Simulation summary

Compound	Space group	Method	Result
EuK$_3$Sb$_2$O$_6$	P$\bar{3}$m1, no. 164	r2SCAN meta-GGA	E$_{hull}$ 0.0 meV per atom; cohesive energy 4.26 eV atom⁻¹; density 4.38 g cm⁻³; spin-orbit-corrected formation energy per atom -2.022 eV atom⁻¹
intermetallic LaYRuPd	F$\bar{4}$3m, no. 216	r2SCAN meta-GGA	PDOS(E$_F$) of lanthanum 5d orbitals per eV per atom of La 0.41; PDOS(E$_F$) of lanthanum 4f orbitals per eV per atom of La 0.042; PDOS(E$_F$) of yttrium 4d orbitals per eV per atom of Y 0.42; PDOS(E$_F$) of ruthenium 4d orbitals per eV per atom of Ru 0.66; PDOS(E$_F$) of palladium 4d orbitals per eV per atom of Pd 0.31